Calculated properties

Within r²SCAN with HSE06 band edges, Fe on In's site in In2S3 [I41/amd] (site 16h at 0 0.02 0.67, in the growth that favours it most) is found to have a formation energy at the VBM for charge state +3 of 0.03 eV, a formation energy at the VBM for charge state +2 of 0.10 eV, a formation energy at the VBM for charge state +1 of 0.17 eV and a formation energy at the VBM for charge state 0 of 0.67 eV.